Computed values

Task: estimate the HSE06 hybrid DFT result for the (100) surface of BaPuO3 (space group Pnma) (ending in 2 O over BaO, from the bulk band edges).
Answer: ionization energy 5.1 eV

Q: What does r²SCAN+rVV10 with HSE06 band edges give for interstitial Bi in BiCuS2 (space group Pnma) (remark: further charges may be stable)?
A: The (+3/+1) thermodynamic transition level above the valence band edge is 0.69 eV and the (+3/+1) thermodynamic transition level below the conduction band edge is 0.60 eV.

Task: estimate the r2SCAN meta-GGA result for Ca on Hf's site next to interstitial Li in monoclinic HfO2 (space group P21/c) (remark: the host may rearrange around Ca_Hf–Li_i(+1); the host may rearrange around Ca_Hf(0)).
Answer: pair binding energy for (Ca(Hf)-Li(i))^{+1} formed from Ca(Hf)^{0} + Li(i)^{+1} (positive means attraction) 0.16 eV

Task: estimate the r²SCAN with HSE06 band edges result for a zirconium monovacancy (VZr) in Zr5Ti7O24 (space group Pc, No. 7) (site 2a at 0.78 0.25 0.72, in the growth that favours it most).
Answer: defect formation enthalpy with the Fermi energy at midgap 3.25 eV

Q: What does HSE06 hybrid DFT give for interstitial hydrogen (H(i)) in AgCuCdSiSe4 (space group I-4, No. 82)?
A: The (+1/-1) thermodynamic transition level above the valence band edge is 1.03 eV and the (+1/-1) thermodynamic transition level below the conduction band edge is 0.34 eV.

Task: estimate the r²SCAN+rVV10 result for the (100) face of ScTeSe4 (space group C2/m, No. 12) (top layer Se, then Se and ScTe).
Answer: outward shift δz of outer Se atoms with respect to mid-slab 0.00 Å

Q: What does r²SCAN+rVV10 give for HfNiBi (space group Pmma)?
A: The exfoliation energy per unit area is 28.3 meV/Å^2, the exfoliation energy per atom is 61 meV atom⁻¹, the exfoliation energy E_exf referenced to a more stable stacking sequence is 29.5 meV/Å^2, the Fermi-level DOS of the isolated layer is 0.49 per eV per atom and the work function W of the 2D sheet is 4.20 eV.

Q: What does r²SCAN with HSE06 band edges give for interstitial yttrium (Y(i)) in YB3O6 (space group Ibam, No. 72)?
A: The (+3/+1) thermodynamic transition level above the valence band edge is 3.74 eV, the (+3/+1) thermodynamic transition level below the conduction band edge is 3.19 eV, the (+1/0) thermodynamic transition level above the valence band edge is 5.08 eV, the (+1/0) thermodynamic transition level below the conduction band edge is 1.85 eV, the (-2/-3) thermodynamic transition level above the valence band edge is 6.00 eV and the (-2/-3) thermodynamic transition level below the conduction band edge is 0.93 eV.